DFT results

According to SevenNet-0+D3(BJ) (machine-learned potential), SiGe3O8 (space group P2) has an alloy formation enthalpy from the Pbcn parent compounds GeO2 and SiO2 of 12.64 meV/atom.

At the HSE06 level, ordered Si0.5Ge0.5O2 (space group Pnc2) (remark: doubtful: it includes the strain energy of another functional's geometry) shows an alloy formation enthalpy from the Pbcn parent compounds GeO2 and SiO2 of 21.13 meV/atom.